First-principles data

compound  system  method  remark  Al 2p3/2 binding energy (referenced to the vacuum level of the adsorbate-free surface, calibrated to one measured line) [eV]
bare amorphous Al2O3 substrate  surface Al atom (bonded to 3 O, and to Cl of the adsorbate; 0.2 Å below the adsorbate-free surface's top heavy atom) beside reacted TiCl4 (split into Cl3Ti (on Al and O) and Cl (on Al)), coverage = 0.90/nm2  r2SCAN ΔSCF on r2SCAN+rVV10 geometries  its lab check passed, but had no case like this; one small patch, and a learned potential made the glass; its calibration, in a metal, may not carry over; other products may be lower  80.44